Calculated properties

Formula & System & Method & Remark & Core-level W 4f7/2 binding energy (from the Fermi level, calibrated to one measured line) [eV] & Core-level W 4f7/2 binding-energy shift (relative to the substrate's own line) [eV] & Initial-state part of the W 4f7/2 shift (relative to the substrate's own line) [eV] & Final-state (screening) part of the W 4f7/2 shift (relative to the substrate's own line) [eV] \\
\hline
bare (110)-oriented tungsten surface & surface W atom (bonded to H and 10 W, and to C and Mo of the adsorbate; 0.1 Å above the adsorbate-free surface's top heavy atom) beside intact adsorbed Mo(C6H6)2, adsorption density 0.88 nm⁻² & r2SCAN ΔSCF on r2SCAN+rVV10 geometries & its lab check passed, but had no case like this; partly dissociated, with a bond stretched by over 18% & 31.34 & -0.05 & 0.07 & -0.12 \\